First-principles data

Within hybrid DFT (HSE06), substitutional beryllium in carbon (Fd-3m) (charge 0, spin 1, about Cs symmetry, nucleus: C with 3 C at 1.50 to 1.52 Å and 1 Be at 1.61 Å, 2.74 Å from the atom with the most spin) is found to have an isotropic ¹³C hyperfine coupling constant of 5.89 MHz, a ¹³C anisotropic hyperfine parameter b (A∥ = a + 2b) of 4.31 MHz, a Voronoi spin population of the atom of 0.068 electrons, a s contribution to the site's PAW-sphere spin magnetisation of 0.003 electrons and a p-projected spin magnetization within the atom's PAW sphere of 0.046 electrons. Si on C's site next to Ti on Si's site in 4H-SiC (P63mc) (4H polytype, charge +1, spin 1/2, on the quasi-cubic site of C and the quasi-cubic site of Si, about C3v symmetry, nucleus: C with 4 Si at 1.88 to 1.89 Å, 3.31 Å from the atom with the most spin, mean of 3 alike) was studied in PBEsol on HSE06 geometries, where its isotropic ¹³C hyperfine coupling constant equals 6.21 MHz, its ¹³C anisotropic hyperfine parameter b (A∥ = a + 2b) equals 2.87 MHz and its Voronoi spin population of the atom equals 0.027 electrons. A carbon dopant on an aluminum site complexed with a gallium dopant on an aluminum site in sapphire (aluminum(III) oxide) (charge +2, spin 1/2, about C1 symmetry, nucleus: C with 3 O at 1.28 to 1.30 Å, part of the defect, 2.87 Å from the atom with the most spin) was studied in PBEsol on HSE06 geometries, where its isotropic ¹³C hyperfine coupling constant equals -0.27 MHz, its ¹³C anisotropic hyperfine parameter b (A∥ = a + 2b) equals 0.55 MHz and its Voronoi spin population of the atom equals 0.000 electrons. Within r2SCAN on HSE06 geometries, a barium dopant on a hafnium site complexed with a carbon dopant on an oxygen site in monoclinic hafnium(IV) oxide (charge +1, spin 1/2, on the O site with 3 Hf at a mean 2.08 Å, about C1 symmetry, nucleus: C with 2 O at 1.40 to 1.42 Å and 2 Hf at 2.37 to 2.46 Å, part of the defect and with the most spin) (remark: this charge is never the stable one; in a test radical the isotropic part was over 25% off the all-electron value) is found to have an isotropic ¹³C hyperfine coupling constant of 170 MHz and a ¹³C anisotropic hyperfine parameter b (A∥ = a + 2b) of 71.2 MHz.